First-principles data

rev-vdW-DF2 predicts that the reaction Zr(CH3C(CH2)CH3)Br3* → ZrBr3* + CH3C(CH2)CH3* on Al-terminated D023-ZrAl3(110) (remark: close to its periodic image, so may depend on the cell's size) has a zirconium-carbon distance in the activated complex (bond being broken) of 4.08 Å, an absolute value of the transition-state imaginary frequency, frozen slab of 76 cm-1, a q_Bader(ads) at the TS of -1.83 e and a ZPE difference between transition state and initial state of -0.03 eV.